Calculated properties

r2SCAN+rVV10 predicts that Ba2Ir9Al9 (space group Amm2, no. 38) has a magnetization M of 0.00 μB per atom.